Calculated properties

| crystal | space group | method | near-Fermi-level density of states (DOS, window half-width ≈ 0.4 eV) [states/eV per atom] |
|---|---|---|---|
| Cs2Mo3As3 | P-6m2 | BEEF-vdW | 0.564 |